Simulation summary

Task: estimate the WC result for Co2NiCuAl4 (Pmm2).
Answer: density of states within about 0.2 eV of the Fermi energy 0.387 states/eV per atom

Task: estimate the HSE06 hybrid DFT result for Na3Ga (P4/mmm).
Answer: density of states within about 0.2 eV of the Fermi energy 0.413 states/eV per atom and average band velocity magnitude at E_F 6.823 10⁵ m/s

Q: What does AM05 give for rhombohedral Sc4AgHg2In (#166)?
A: The density of states within about 0.2 eV of the Fermi energy is 1.091 states/eV per atom.

Q: What does r2SCAN meta-GGA give for tetragonal Ru3ZnSi2 (#123) (3 GPa)?
A: The density of states within about 0.2 eV of the Fermi energy is 0.591 states/eV per atom.